Simulation summary

Q: What does PET-OMAD-S (machine-learned potential) give for monoclinic As2 Sb1 Sn1 [Cm] (remark: without LO-TO splitting)?
A: The highest Γ-point phonon frequency is 178 cm⁻¹.

Task: estimate the GAM result for NaCdP [P63/mmc] (remark: without LO-TO splitting).
Answer: highest Γ-point phonon frequency 257 cm⁻¹

Q: What does HSE06+D3 give for alpha-carbon tetrafluoride [C2/c] (at 4 GPa) (remark: without LO-TO splitting)?
A: The highest Γ-point phonon frequency is 1356 cm⁻¹.

Task: estimate the DFT-PBEsol result for tetragonal Bi1 Cu1 O1 Te1 [P4/nmm] (+1.5% uniaxial strain along [100]) (remark: without LO-TO splitting).
Answer: highest Γ-point phonon frequency 373 cm⁻¹

Q: What does MACE-MPA-0 (machine-learned potential) give for Ti2As [P4/nmm] (remark: without LO-TO splitting)?
A: The highest Γ-point phonon frequency is 295 cm⁻¹.

Q: What does DFT (r2SCAN) give for orthorhombic Al1 Cu1 S1 Te1 [I212121] (remark: without LO-TO splitting)?
A: The highest Γ-point phonon frequency is 389 cm⁻¹.

Q: What does DFT (r2SCAN) give for orthorhombic As1 Bi3 Ga3 In1 [Amm2] (+1% biaxial strain in the (001) plane, other dimensions held) (remark: without LO-TO splitting)?
A: The highest Γ-point phonon frequency is 207 cm⁻¹.

Task: estimate the GFN1-xTB (tight binding) result for tetragonal Ti3NbN4 (titanium niobium nitride) [I4/mmm] (remark: without LO-TO splitting).
Answer: highest Γ-point phonon frequency 510 cm⁻¹

Task: estimate the DFT-PBEsol result for tetragonal intermetallic TiTa2Ir [P42/mmc] (remark: without LO-TO splitting).
Answer: highest Γ-point phonon frequency 336 cm⁻¹

Q: What does HSE06+D3(BJ) give for trigonal TiNbSe4 (titanium niobium selenide) [P-3m1] (remark: without LO-TO splitting)?
A: The highest Γ-point phonon frequency is 359 cm⁻¹.

Task: estimate the DFT (r2SCAN) result for cubic HfTaF6 (hafnium tantalum fluoride) [Fm-3m] (remark: doubtful: a missing or small moment may come from starting with too little spin, or none; without LO-TO splitting).
Answer: highest Γ-point phonon frequency 518 cm⁻¹

Q: What does DFT (r2SCAN) give for SiGe4C [P3m1] (remark: without LO-TO splitting)?
A: The highest Γ-point phonon frequency is 646 cm⁻¹.